[ωB97M-V/C-PCM//B3LYP-D4 with no outer waters] aqueous half-reaction [RuO2(OH)(H2O)2]⁺ + H2O + 2 H⁺ + 2 e⁻ ⇌ [Ru(OH)3(H2O)3]⁺ (remark: the same calculation in ωB97M-V/SMD missed its lab check; a closed shell was kept, though an open one is lower): standard reduction potential vs SHE = 1.49 V